Calculated properties

Q: What does PBEsol give for hcp lithium metal (space group P63/mmc, #194) (under uniaxial strain of +1% in the [11-20] direction)?
A: The density of states within about 0.2 eV of the Fermi energy is 0.492 states/eV per atom and the Fermi velocity averaged over the Fermi surface is 7.643 10⁵ m/s.

Q: What does PBEsol give for PbSnCs2Cl6 (space group P4/mmm, #123) ((001) in-plane biaxial strain of -2%)?
A: The lattice strain perpendicular to the (001) planes is 0.620 %.

Q: What does PET-OMat-S (machine-learned potential) give for ordered In0.5Al0.5Sb (space group P-6m2, #187)?
A: The cell volume per atom is 32 A^3/atom.

Task: estimate the PBEsol result for ScAlO3 (scandium aluminate) (space group R3c, #161).
Answer: volumetric mass density 4.062 g/cm3, mean nearest-neighbor separation 1.917 Å, lattice parameter a 5.073 Å, length of lattice vector c 13.20 Å and mean distance d_avg of the 6 nearest atoms from the Sc site 2.120 Å
In the lab, ScAlO3 (perovskite, Pnma) shows a density of 4.28 g/cm³.